DFT results

CoRuAl2 (P4/mmm)
functional: r2SCAN
absorption of a small sphere in water (400 to 700 nm): 18 μm²/μm³
absorption of a small sphere in water (700 to 1350 nm): 8.4 μm²/μm³

CaHfF6 (Cmme)
functional: r2SCAN
electrons per atom (filled shells, Hf 5d): 1.4
band centre from the valence band top (filled shells, Hf 5d): -2.96 eV
electrons per atom (filled shells, F 2p): 5.6
band centre from the valence band top (filled shells, F 2p): -1.74 eV

Dy3InS6 (Pnnm)
functional: r²SCAN shifted to the HSE06 gap
refractive index at long wavelengths: 2.67
electronic permittivity: 7.12
refractive index at 589 nm: 2.89
birefringence at long wavelengths: 0.082
birefringence at 589 nm: 0.140
onset of direct absorption at 1 per μm: 2.42 eV

La3MnSe6 (Cmc21)
functional: r²SCAN+rVV10
states at the Fermi level: 0.45 per eV per atom

Ba6Sr7Ca16 (Fm-3m)
functional: r2SCAN
magnetisation: 0.005 T
spin polarisation at Fermi level: -1 %

CaLa3Pt8 (R3m)
functional: r2SCAN
mean interband ε2 from 800 to 2500 nm: 41

La5Al2Te2 (Cmce)
functional: r²SCAN+rVV10
net spin moment (with spin-orbit coupling): 2.53 μB per formula unit

Cs4AgAu3 (Pmm2)
functional: r2SCAN
states at the Fermi level: 0.045 per eV per atom

K3PaTe4 (Cmmm)
functional: r²SCAN+rVV10
distance to the next valence band: 0.15 eV

ScTi3Sn2N2 (P3m1)
functional: r2SCAN
resistivity times mean free path along worst axis: 55.9 ×10⁻¹⁶ Ω m²

Cs2AgU3S8 (Cm)
functional: r²SCAN+rVV10
nearest neighbours (Ag–S): 2.58 Å
nearest neighbours (U–S): 2.64 Å
nearest neighbours (Cs–S): 3.43 Å

GeP7 (P21/c)
functional: r2SCAN
nearest neighbours (P–P): 2.20 Å
nearest neighbours (Ge–P): 2.51 Å